O vacancy with added N near the amorphous HfO2/amorphous In2O3 interface, 0.0 Å into the amorphous HfO2 from interface 1 by HISS (remark: one site in one model; includes a wider rearrangement of the stack; the same calculation in HSE06 missed its lab check) → +4/+3 trap level above the valence band edge of amorphous In2O3 1.97 eV, +3/-1 trap level above the valence band edge of amorphous In2O3 2.35 eV